Computed values

Crystal & Space group & Case & Method & Remark & Result \\
\hline
TaSi2 & P6222 & free-standing 1.07 nm diameter [2-1-10] nanowire, 30 atoms per repeat, as Ta10Si20, 300 K, current along the wire & r²SCAN & not checked against measurements; partly reconstructed from the ideal cut; magnetic here, unlike the bulk, perhaps spuriously; functionals differ widely on its moments & G$_{ball}$ (ΔE$_F$ = -0.2 eV) 3.67 G₀; G$_{ball}$ (ΔE$_F$ = -0.1 eV) 2.80 G₀; G$_{ball}$ (ΔE$_F$ = +0.1 eV) 2.23 G₀; G$_{ball}$ (ΔE$_F$ = +0.2 eV) 3.03 G₀ \\
Ru2Al3 & I4/mmm & free-standing 1.34 nm diameter [100] nanowire, 32 atoms per repeat, as Al19Ru13, 300 K, current along the wire & r²SCAN & not checked against measurements; magnetic here, unlike the bulk, perhaps spuriously; its moments gain little, and may vanish with more k-points; another spin state competes & ballistic conductance G$_b$ 11.4 G₀; ballistic conductance per unit cross-sectional area 0.629 ×10¹⁵ S/m²; ballistic conductance per unit area relative to bulk 1.29; conductivity ratio σ/σ$_{bulk}$ assuming equal, constant relaxation times 1.03; proportion of the ballistic conductance G$_{bal}$ in the spin channel with the higher transmission 50 % \\
TaC & Fm$\bar{3}$m & suspended 0.6 nm diameter [110]-oriented nanowire, 8 atoms per repeat, as Ta4C4, 300 K, current along the wire & PBEsol on rescaled r²SCAN geometries & not checked against measurements & G$_{ball}$ (ΔE$_F$ = -0.2 eV) 2.12 G₀; G$_{ball}$ (ΔE$_F$ = -0.1 eV) 1.06 G₀; G$_{ball}$ (ΔE$_F$ = +0.1 eV) 2.25 G₀; G$_{ball}$ (ΔE$_F$ = +0.2 eV) 3.65 G₀ \\